Simulation summary

* Y2La3Ge3 [P63/mcm, #193]: r2SCAN mean Bader basin volume (La) 27.7 Å³, mean Bader basin volume (Y) 18.4 Å³, mean Bader basin volume (Ge) 35.0 Å³
* Al2Ir2NiCoTi2 [P-4m2, #115]: r2SCAN energy of formation -0.88 eV/atom